First-principles data

crystal; symmetry; case; method; V/N [Å³/atom]
copper indium gallium oxide Cu₂InGaO₄; P-3m1; pressure: 3 GPa; DFT (PBEsol); 12
ruthenium tungsten nitride RuWN₂; R-3m; -; DFT (PBEsol); 10
Fe7Co4Ni3; P4/mmm; -; MEAM (force field); 12
hafnium niobium oxide HfNbO₄; R-3m; under uniaxial strain of +1.2% in the [0001] direction; CHGNet 0.3.0 (machine-learned potential); 11